Calculated properties

r²SCAN+rVV10 gives NaSn(HPO₄)F [Pnma] a number of electrons in occupied 3p states per P atom of 1.1, a P 3p-band center vs. VBM (occupied states) of -6.19 eV, a number of electrons in occupied 2p states per O atom of 5.0, an O 2p-band center vs. VBM (occupied states) of -4.01 eV, a number of electrons in occupied 2p states per F atom of 5.7 and a F 2p-band center vs. VBM (occupied states) of -3.93 eV.
DFT (r2SCAN) gives Pr₂Rh₃Si [R3̄m] a number of electrons in occupied 5d states per Pr atom of 2.2, an occupied Pr 5d band centre relative to EF of -2.81 eV, a number of electrons in occupied 4d states per Rh atom of 8.4, an occupied Rh 4d band centre relative to EF of -2.61 eV, a number of electrons in occupied 3p states per Si atom of 2.8 and an occupied Si 3p band centre relative to EF of -3.56 eV.
DFT (r2SCAN) gives La₂IrPt [Amm2] a number of electrons in occupied 5d states per La atom of 2.1, an occupied La 5d band centre relative to EF of -2.72 eV, a number of electrons in occupied 4f states per La atom of 0.2, an occupied La 4f band centre relative to EF of -2.13 eV, a number of electrons in occupied 5d states per Ir atom of 8.1 and an occupied Ir 5d band centre relative to EF of -2.13 eV.
r²SCAN+U predicts that NiFe₃Cr₂(PO₄)₆ [P1] has a number of electrons in occupied 3p states per P atom of 1.0, a P 3p-band center vs. VBM (occupied states) of -5.28 eV, a number of electrons in occupied 2p states per O atom of 5.1 and an O 2p-band center vs. VBM (occupied states) of -3.08 eV.
r²SCAN+rVV10 predicts that Ba₂MgP₂ [Ibam] has a number of electrons in occupied 5p states per Ba atom of 6.0, a Ba 5p-band center vs. VBM (occupied states) of -13.29 eV, a number of electrons in occupied 3p states per P atom of 5.0 and a P 3p-band center vs. VBM (occupied states) of -1.43 eV.
DFT (r2SCAN) gives CsZn₄Sb₃O₁₂ [R3] a number of electrons in occupied 5p states per Sb atom of 1.1, a Sb 5p-band center vs. VBM (occupied states) of -4.60 eV, a number of electrons in occupied 2p states per O atom of 5.2 and an O 2p-band center vs. VBM (occupied states) of -2.44 eV.
DFT (r2SCAN) predicts that Ba2InGe2 [C2/m] has a number of electrons in occupied 4s states per Ge atom of 1.5, an occupied Ge 4s band centre relative to EF of -8.06 eV, a number of electrons in occupied 4p states per Ge atom of 3.3 and an occupied Ge 4p band centre relative to EF of -2.03 eV.
DFT (r2SCAN) predicts that Y₂Cr₂C₃ [C2/m] has a number of electrons in occupied 4d states per Y atom of 2.0, a number of electrons in occupied 3d states per Cr atom of 4.9, an occupied Cr 3d band centre relative to EF of -2.47 eV, a number of electrons in occupied 2p states per C atom of 3.2 and an occupied C 2p band centre relative to EF of -3.18 eV.
r²SCAN+rVV10 predicts that CH₄AgClN₂S [Pbca] has a number of electrons in occupied 4d states per Ag atom of 9.9, an Ag 4d-band center vs. VBM (occupied states) of -2.66 eV, a number of electrons in occupied 2p states per C atom of 1.9, a C 2p-band center vs. VBM (occupied states) of -6.89 eV, a number of electrons in occupied 2p states per N atom of 4.0 and a N 2p-band center vs. VBM (occupied states) of -6.69 eV.
DFT (r2SCAN) predicts that LuF3 [Pm-3m] has a number of electrons in occupied 5d states per Lu atom of 0.9, a Lu 5d-band center vs. VBM (occupied states) of -2.84 eV, a number of electrons in occupied 4f states per Lu atom of 14, a Lu 4f-band center vs. VBM (occupied states) of -0.48 eV, a number of electrons in occupied 2p states per F atom of 5.6 and a F 2p-band center vs. VBM (occupied states) of -2.32 eV.
r²SCAN+U predicts that Ra₂NiPoO₆ [R3̄m] has a number of electrons in occupied 3d states per Ni atom of 8.2, a Ni 3d-band center vs. VBM (occupied states) of -2.81 eV, a number of electrons in occupied 6p states per Po atom of 1.3, a Po 6p-band center vs. VBM (occupied states) of -4.75 eV, a number of electrons in occupied 2p states per O atom of 5.2 and an O 2p-band center vs. VBM (occupied states) of -1.94 eV.
r²SCAN+rVV10 predicts that C₁₄H₁₃N₅O₅ [P1̄] has a number of electrons in occupied 2p states per N atom of 3.1 and a N 2p-band center vs. VBM (occupied states) of -5.46 eV.
DFT (r2SCAN) predicts that ordered FeCoNiGa₀.₅Al₀.₅ [P4̄m2] has a number of electrons in occupied 3d states per Fe atom of 6.6, an occupied Fe 3d band centre relative to EF of -3.82 eV, a number of electrons in occupied 3d states per Co atom of 7.8, an occupied Co 3d band centre relative to EF of -2.92 eV, a number of electrons in occupied 3d states per Ni atom of 8.8 and an occupied Ni 3d band centre relative to EF of -2.83 eV.
r²SCAN+rVV10 gives CaSn5Se6 [C2/m] a number of electrons in occupied 5s states per Sn atom of 1.9, a Sn 5s-band center vs. VBM (occupied states) of -6.26 eV, a number of electrons in occupied 5p states per Sn atom of 1.7, a number of electrons in occupied 4p states per Se atom of 4.7 and a Se 4p-band center vs. VBM (occupied states) of -3.36 eV.
DFT (r2SCAN) predicts that Ra₃(AsO₄)₂ [R3̄m] has a number of electrons in occupied 4s states per As atom of 0.5, an As 4s-band center vs. VBM (occupied states) of -7.30 eV, a number of electrons in occupied 4p states per As atom of 1.2, an As 4p-band center vs. VBM (occupied states) of -3.80 eV, a number of electrons in occupied 2p states per O atom of 5.1 and an O 2p-band center vs. VBM (occupied states) of -1.59 eV.
r²SCAN+U+rVV10 gives CrI3 [R-3] a number of electrons in occupied 3d states per Cr atom of 4.7, a Cr 3d-band center vs. VBM (occupied states) of -2.44 eV, a number of electrons in occupied 5p states per I atom of 5.2 and an I 5p-band center vs. VBM (occupied states) of -2.06 eV.
DFT (r2SCAN) predicts that CaLa2Cu2O7 [I4/mmm] has a number of electrons in occupied 5d states per La atom of 1.2, a La 5d-band center vs. VBM (occupied states) of -3.16 eV, a number of electrons in occupied 4f states per La atom of 0.2, a La 4f-band center vs. VBM (occupied states) of -2.32 eV, a number of electrons in occupied 3d states per Cu atom of 8.9 and a Cu 3d-band center vs. VBM (occupied states) of -3.78 eV.
r²SCAN+rVV10 predicts that La₆As₃P₂O [C2/m] has a number of electrons in occupied 4p states per As atom of 3.7, an occupied As 4p band centre relative to EF of -2.15 eV, a number of electrons in occupied 3p states per P atom of 3.8, an occupied P 3p band centre relative to EF of -2.34 eV, a number of electrons in occupied 2p states per O atom of 4.9 and an occupied O 2p band centre relative to EF of -3.98 eV.
r²SCAN+rVV10 gives La4SnBi2 [I-42d] a number of electrons in occupied 5p states per Sn atom of 3.0, an occupied Sn 5p band centre relative to EF of -1.60 eV, a number of electrons in occupied 6s states per Bi atom of 1.6, an occupied Bi 6s band centre relative to EF of -10.89 eV, a number of electrons in occupied 6p states per Bi atom of 3.6 and an occupied Bi 6p band centre relative to EF of -2.48 eV.
DFT (r2SCAN) predicts that Pt₂Cu₂Zn₇ [Imm2] has a number of electrons in occupied 5d states per Pt atom of 9.4, an occupied Pt 5d band centre relative to EF of -3.59 eV, a number of electrons in occupied 3d states per Cu atom of 9.8, an occupied Cu 3d band centre relative to EF of -3.19 eV, a number of electrons in occupied 3d states per Zn atom of 10 and an occupied Zn 3d band centre relative to EF of -7.57 eV.
r²SCAN+rVV10 predicts that BOS [P1] has a number of electrons in occupied 2p states per B atom of 1.3, a B 2p-band center vs. VBM (occupied states) of -6.60 eV, a number of electrons in occupied 2p states per O atom of 4.7, an O 2p-band center vs. VBM (occupied states) of -6.07 eV, a number of electrons in occupied 3p states per S atom of 4.0 and a S 3p-band center vs. VBM (occupied states) of -3.53 eV.
r²SCAN+U gives Cu3ZnF7 [R3m] a number of electrons in occupied 3d states per Cu atom of 9.4, an occupied Cu 3d band centre relative to EF of -3.65 eV, a number of electrons in occupied 3d states per Zn atom of 9.9, an occupied Zn 3d band centre relative to EF of -6.21 eV, a number of electrons in occupied 2p states per F atom of 5.7 and an occupied F 2p band centre relative to EF of -5.70 eV.
DFT (r2SCAN) predicts that Sr₃Ca₂Pd₂ [C2/m] has a number of electrons in occupied 4d states per Pd atom of 9.7 and an occupied Pd 4d band centre relative to EF of -2.86 eV.
DFT (r2SCAN) gives MgPd₃B [Cc] a number of electrons in occupied 4d states per Pd atom of 9.3, an occupied Pd 4d band centre relative to EF of -3.47 eV, a number of electrons in occupied 2p states per B atom of 2.5 and an occupied B 2p band centre relative to EF of -4.53 eV.